Simulation summary

## alpha-PbF2 in Pnma, (001) surface
r²SCAN+rVV10 results
surface energy per unit area: 0.39 J m-2

## MgPd2Ag(112) surface in I4/mmm, No. 139
r²SCAN results
surface energy per unit area: 1.22 J m-2

## YCrTeO6 in P-31c, (0001) surface
r²SCAN+U results
surface energy per unit area: 1.51 J m-2

## Mn3FeSi4(10-11) surface in R3, No. 146
r²SCAN results
surface energy per unit area: 1.83 J m-2